optB88-vdW//rev-vdW-DF2 run on loss of one H atom from adsorbed NH3 to the Mo(110) surface, leaving NH2* and H*, at a N(CH3)2 precoverage of 2.7 per nm², in-plane cell area 1.12 nm² (remark: the same calculation in rev-vdW-DF2 missed its lab check on clean surfaces' barriers; any barrier to entering the layer is left out) finished: saddle-point energy with respect to the gaseous reactant = -0.26 eV
RPBE//rev-vdW-DF2 run on reaction Sc(Me-amd)Cp2* → Sc(cyclo[CCHCHCHCH])(Me-amd)(Cp)* + H* on Al/Sc-terminated Al3Sc(111), Me-amd: N,N'-dimethylacetamidinate (remark: a lower path, on which other bonds change too, may exist) finished: saddle-point energy with respect to the gaseous reactant = 1.52 eV
RPBE//rev-vdW-DF2 run on reaction Rh(EtCp)(cod)* → Rh(cyclo[CH2CH2CHCHCH2CHCHCH])(EtCp)* + H* on Rh(211), cod: 1,5-cyclooctadiene (remark: the barrier may be far too high, as the path may not begin at the reactant's lowest pose) finished: saddle-point energy with respect to the gaseous reactant = 1.43 eV
rev-vdW-DF2 run on the reaction SiH3Cl* → SiH2Cl* + H* on Si-terminated CoSi2(111) precovered with 5.4 SiCl per nm², 1.12 nm² cell (remark: this method missed its lab check on clean surfaces' barriers; any barrier to entering the layer is left out; DFT didn't follow the whole path) finished: saddle-point energy with respect to the gaseous reactant = 0.25 eV
r2SCAN+rVV10//rev-vdW-DF2 run on reaction Ru(C6H6)(chd)* → Ru(cyclo[CCHCHCHCHCH])(chd)* + H* on Ru(0001) precovered with 1.3 C6H6 per nm², 1.59 nm² cell, chd: 1,3-cyclohexadiene (remark: the same calculation in rev-vdW-DF2 missed its lab check on clean surfaces' barriers; the barrier may be too high, as the path starts above the reactants' lowest state; any barrier to entering the layer is left out) finished: saddle-point energy with respect to the gaseous reactant = -0.88 eV
rev-vdW-DF2 run on Al(Me-amd)(CH3)2* dissociation into Al(Me-amd)(CH3)* and CH3* on Al/Co-terminated CoAl(110), Me-amd: N,N'-dimethylacetamidinate (remark: this method missed its lab check) finished: saddle-point energy with respect to the gaseous reactant = -1.67 eV
RPBE//rev-vdW-DF2 run on elementary step SiH3I* → SiH2I* + H* over the silicon-terminated (021) facet of C49-phase TiSi2 (axis convention a < c < b) (remark: it probably has a faster way to split; further bonds break past the saddle) finished: saddle-point energy with respect to the gaseous reactant = 0.39 eV
r2SCAN+rVV10//rev-vdW-DF2 run on reaction Cu(dmap)2* → Cu(dmap)* + dmap* on Al-terminated θ-CuAl2(001) precovered with 15.9 Al per nm², 1.83 nm² cell, dmap: 1-dimethylamino-2-propoxide (remark: the same calculation in rev-vdW-DF2 missed its lab check on clean surfaces' barriers; the surface itself rearranges) finished: saddle-point energy with respect to the gaseous reactant = -4.41 eV, ΔE_TS relative to the clean surface (gas-phase reference for both) = 0.24 eV